Formula, System, Method, Electron work function [eV]
TaTe2, sheet, DFT-PBEsol, 4.96
WReS4, sheet, DFT-PBEsol, 4.36
Nb2Mo2S5Se3, "sheet, +1% biaxial strain in its plane", revPBE, 5.69
ordered Zr0.5Ti0.5Se2, sheet, DFT-PBE, 5.33